crystal & space group & method & result \\
\hline
chromium(II,III) fluoride (Cr$_2$F$_5$) & P$\bar{1}$, No. 2 & r2SCAN meta-GGA & formation enthalpy -2.93 eV/atom \\
Mg$_2$In$_5$Ga & P4/mmm, No. 123 & GGA-PBE & crystal density 5.91 g/cc; formation energy with respect to competing phases 19 meV/atom; cohesive energy E$_c$ 2.19 eV/atom; N(E$_F$) 0.38 per eV per atom \\